First-principles data

reaction of adsorbed cyclo[C(CHCH3)CHCHCHCH] with adsorbed O to adsorbed cyclo[C(CHCH2)CHCHCHCH] and OH on Ru(10-11) by rev-vdW-DF2 → C-H distance in the transition state (breaking bond) 1.42 Å, H-O distance in the transition state (forming bond) 1.34 Å, magnitude of the transition state's imaginary frequency (rigid slab) 1460 cm-1, net Bader charge on the adsorbate in the transition state -1.29 e, zero-point correction to the forward barrier -0.14 eV